* Mn2Ni3Zn in P-3m1: PBEsol+DMFT largest persistent d-electron local moment in the paramagnet 3.606 μ_B, largest instantaneous d-shell magnetic moment 3.742 μ_B